Calculated properties

When the reaction O-H* + Si2Cl6 → O-Si(SiCl3)Cl2* + HCl (first ligand exchange; SiCl3 = trichlorosilyl) on hydroxylated hexagonal La2O3(0001), with 10.0 OH per nm² (1.20 nm² cell) is calculated with ωB97M-V//r²SCAN+rVV10 (remark: r2SCAN+rVV10 missed its lab check on barriers; a higher saddle may lie on the way; a lower path may exist; the path ends above the lowest product, and the step's own rise may be far lower; the products lie above the transition state; the saddle covers only part of the step; the saddle may be that of another motion), the ΔE‡_overall, largest rise from any state to a subsequent one, desorption step included is 1.73 eV.
When the ligand transfer F* + Hhfac → hfac* + HF, which hands hfac to the added Ga atom (originally bonded to 6 F) on GaF3(01-12) carrying one additional GaF3 formula unit (2.01 nm² cell) is calculated with HSE06-D3(BJ)//r²SCAN+rVV10 (remark: r2SCAN+rVV10 missed its lab check on barriers; a bond has opened before the start, over an unknown barrier; a lower path may exist; a more strongly bound state lies off this path; a surface atom is also pulled from its site; the barrier may be largely the molecule's release from another site), the max_(i<j) (Ej − Ei) along the reaction path, including desorption is 0.58 eV.
We ran rev-vdW-DF2//r²SCAN+rVV10 on the etch step *OH + *OH → *O + H2O(g) (H2O forming from OH and a neighbouring OH; once the site has reacted with 2 HF) on bare amorphous Al2O3 (at a site with one O that starts bonded to H at 0.97, Al at 1.86 and Al at 1.87 Å, whose 0.97 Å bond breaks, 1.11 nm² cell) (remark: not checked against measurements; a higher saddle may lie on the way; includes a rearrangement after desorption; one patch of a glass that a learned potential made; the initial surface may have a lower form) and found that its ΔE_overall (maximum of later-state minus earlier-state energy, incl. desorption) is 1.75 eV.
We ran r²SCAN+rVV10 on the etch step (*O)3Si(CH3) + HF(g) + HF(g) → (*O)2SiF(CH3) + *OH + HF(g) (HF breaking the Si-O back bond, with a second HF as the proton's relay) on α-cristobalite SiO2(101) with a surface Si-CH3 density of 4.9 nm⁻² (1.63 nm² cell) (remark: this method missed its lab check on barriers; a better way to the gas may need less; a higher saddle may lie on the way; the saddle covers only a later part of the step) and found that its ΔE_overall (maximum of later-state minus earlier-state energy, incl. desorption) is 1.45 eV.
When the reaction N-H* + Sn(tBu)(NMe2)3 → N-Sn(tBu)(NMe2)2* + HNMe2 (first ligand exchange) on β-Si3N4(0001) with 6.0 NH2 and 6.0 NH per nm² (1.50 nm² cell) is calculated with r²SCAN+rVV10 (remark: this method missed its lab check on barriers; includes a rearrangement after desorption), the effective activation barrier E_eff (maximum height of any state above any preceding state, desorption included) is 1.22 eV.
We ran rev-vdW-DF2//r²SCAN+rVV10 on the etch step *Ga + *OH + HBr(g) → *Ga-Br + H2O(g) (HBr turning OH into H2O) on hydroxylated β-Ga2O3(010), with 5.8 terminal OH and 5.8 bridging OH per nm² (1.37 nm² cell) (remark: not checked against measurements; a barrierless path may exist; a better way to the gas may need less; a higher saddle may lie on the way; the saddle covers only a later part of the step) and found that its ΔE_overall (maximum of later-state minus earlier-state energy, incl. desorption) is 1.22 eV.